Calculated properties

Compound, Symmetry, System, Theory, Remark, Result
Ge₂SbGaTe₅, "P3m1, trigonal", "Zn dopant on a Sb site, sublattice concentration 1/4", rev-vdW-DF2, -, unit cell dimension a 4.171 Å; c 16.76 Å; mean dopant-site bond length (CN = 6) 3.017 Å; volume change per atom -1.141 %
Si₂CGe, "P3m1, trigonal", -, MS2, -, density of states N(E) averaged over approximately EF ± 0.4 eV 0.138 states/eV per atom
(111) bcc chromium metal surface, -, t_film = 9.9 Å, RPBE, doubtful, density of states N(E) averaged over approximately EF ± 0.2 eV 0.816 states/eV per atom
CaCuP, "P6₃/mmc, hexagonal", "Si dopant on a P site, sublattice concentration 1/8", r²SCAN, doubtful, density of states N(E) averaged over approximately EF ± 0.4 eV 0.117 states/eV per atom